DFT results

Calculations on GeSi4C5 (R3m) with SevenNet-l3i5+D3(BJ) (machine-learned potential) yield a G_VRH of 125.6 GPa, a modulus of elasticity (Hill average) of 315.4 GPa, a second-order elastic constant C11 of 401.2 GPa, a second-order elastic constant C12 of 156.2 GPa, a second-order elastic constant C13 of 89.85 GPa and a second-order elastic constant C33 of 461.7 GPa.
Calculations on Sc3CdC (Pm-3m) with PET-MAD-S 1.6 (machine-learned potential) yield a lowest Γ-point phonon frequency excluding acoustic modes (imaginary reported as negative) of 142.4 cm⁻¹.